Within r²SCAN, Ge5S2Se3 (R-3m) (remark: without LO-TO splitting) is found to have a top optical phonon of 244 cm⁻¹.